Computed values

| crystal | space group | system | theory | remark | result |
|---|---|---|---|---|---|
| Pt-Pd-Zn-Hg compound Pt8Pd2ZnHg | I4/mmm | - | PBEsol | without LO-TO splitting | highest optical phonon frequency at Γ 214 cm⁻¹ |
| rubidium lanthanum indium iodide (RbLaIn2I6) | R3 | - | r²SCAN | - | directional harmonic mean hole mass ⟨1/mh*⟩⁻¹ 0.767 m₀ |
| GeSn2 | P3m1 | - | SevenNet-0 (machine-learned potential) | - | minimum optical phonon frequency ω_min at the Γ point (imaginary modes negative) 20.17 cm⁻¹ |
| SrCa2Zn | P4mm | - | PBEsol | - | ⟨ρλ⟩ (orientational average) 19.03 10⁻¹⁶ Ω m²; basal-plane resistivity scaling figure of merit (ρ0λ) 19.57 10⁻¹⁶ Ω m²; ρ0 × λ (∥ c) 18.02 10⁻¹⁶ Ω m²; VRH Poisson's ratio 0.238; polycrystalline longitudinal elastic wave velocity vl 3.768 km/s; polycrystalline transverse sound velocity 2.210 km/s |
| Al2AsSb | P-4m2 | - | HSE06 | - | calculated minimum vertical band gap 1.354 eV; directional harmonic mean hole mass ⟨1/mh*⟩⁻¹ 0.222 m₀; Hill shear modulus 37.89 GPa; VRH Young's modulus 95.14 GPa; C11 122.2 GPa; C12 25.24 GPa |
| nickel germanide (NiGe) | P4/nmm | -3% equibiaxial strain in (110) | HISS | without LO-TO splitting | highest optical phonon frequency at Γ 340 cm⁻¹ |
| Zn-Pt-Pd compound ZnPtPd2 | P4/mmm | - | PBEsol | - | C33 251.9 GPa; C44 82.68 GPa; Drude plasma energy ħω_p averaged over directions 6.048 eV; intraband plasma frequency ωp (E ∥ ab) 5.915 eV; intraband plasma frequency ωp (E ∥ c) 6.305 eV; ⟨ρλ⟩ (orientational average) 6.570 10⁻¹⁶ Ω m² |
| tin bismuth sulfide (SnBi4S7) | P-3m1 | uniaxial strain ∥ [11-20]: +2.4%, transverse dimensions constant | vdW-DF2 | - | calculated minimum vertical band gap 0.653 eV |
| beta-TiIr | Pm-3m | - | HSE06 | doubtful | mean magnitude of the group velocity on the Fermi surface 3.219 10⁵ m/s |
| indium gallium aluminum phosphide (In2GaAlP4) | P3m1 | - | HSE06 | - | calculated minimum vertical band gap 1.621 eV |
| rubidium potassium iodide (Rb3K2I5) | Immm | - | PBEsol | without LO-TO splitting | highest optical phonon frequency at Γ 149 cm⁻¹ |
| KCdSbBr6 | P312 | - | RS-DDH | - | calculated energy gap 4.6 eV |